First-principles data

compound	symmetry	functional	VRH shear modulus G [GPa]	isotropic Young's modulus in the Voigt–Reuss–Hill (VRH) scheme [GPa]	ω_max(Γ) of the simulation cell [1/cm]	Poisson's ratio (Hill)	longitudinal wave velocity of the polycrystalline aggregate [km/s]	polycrystalline transverse sound velocity [km/s]
BaAl4	Fmmm	DFT (PBEsol)	32.20	80.93	348.3	0.257	5.263	3.011